DFT results

MgAl3SnN5 [No. 4]
functional: r²SCAN
energy of formation: -1.15 eV per atom

AuSc15O16(SeO3)8 [P1]
functional: r²SCAN
density: 4.11 g/cm³
energy above competing phases: 12 meV/atom
cohesive energy: 5.68 eV/atom

beryllium diphosphide [No. 15]
functional: r²SCAN
bulk modulus: 95 GPa

CoSc9Al2Ta3Nb9O48 [P1], element: O
functional: r²SCAN
energy of a vacancy of O in a face: 4.05 eV

MgFe2O3 [No. 15], start: HSE06
functional: DFT (HSE06)
band gap of the HSE06 run from which G0W0 starts: 2.67 eV

TiSn3O8 [Cmmm]
functional: r²SCAN
volume: 11.7 Å³ per atom

(1 1 2) ZrCoGa2Al3 surface [No. 65], nonmagnetic calculation
functional: r²SCAN
work function: 4.12 eV

Ba3InN [Pm-3m], (221) surface
functional: r²SCAN
surface energy: 0.33 J/m²

SrPdSe [No. 63]
functional: r²SCAN
volume: 24.5 Å³ per atom

(0 1 0) NaAgF4 surface [No. 36]
functional: r2SCAN+rVV10
semilocal ionisation energy: 9.03 eV
semilocal electron affinity: 7.03 eV

(1 0 3) LiSn2Te3 surface [No. 71]
functional: r2SCAN+rVV10
work function: 4.77 eV

(1 0 3) SrGeOSe2 surface [No. 19]
functional: r2SCAN+rVV10
surface energy: 0.62 J/m²

CoHPO3·H2O [No. 29]
functional: r2SCAN+U+rVV10
exfoliation energy: 47.4 meV/Å²

NaNbO2 [No. 194]
functional: the study of doping limits (r2SCAN, against HSE06's band edges)
p-type doping limit above the valence-band top: -1.51 eV
n-type doping limit below the conduction-band bottom: 0.80 eV

MgSnP2 [I-42d]
functional: r²SCAN
volume: 25.0 Å³ per atom

(1 0 1) PbVO3 surface [No. 99]
functional: r2SCAN+rVV10
remark: may be polar
surface energy: 0.93 J/m²

ordered SnTe0.25S0.75 [No. 6]
functional: HSE
theoretical least direct gap: 1.11 eV
theoretical band gap with spin-orbit coupling: 0.70 eV

Sc2CO [No. 141]
functional: r²SCAN
volume: 11.9 Å³ per atom

(0 0 1) CoOs2Au2Al4 surface [No. 107]
functional: r²SCAN
surface energy: 1.12 J/m²

KSrCaNF2 [No. 156]
functional: r²SCAN
energy of formation: -2.40 eV per atom

CdZnGe2N4 [No. 82]
functional: r²SCAN
density: 6.42 g/cm³
energy above competing phases: 35 meV/atom

(0 1 0) ordered Hf0.5Ti1.5N surface [No. 38]
functional: r2SCAN+rVV10
surface energy: 2.61 J/m²

NaTlF4 [No. 186]
functional: r²SCAN
volume: 13.6 Å³ per atom

Cs3K(TeO3)2 [No. 150]
functional: r²SCAN
hole mass in the heaviest direction: 4.60 mₑ
holes' distance to the next band at their edge: 0.21 eV
holes' least distance to the next band, among the states near their edge: 0.00 eV
distance from the holes' edge to the other spin's: 0.00 eV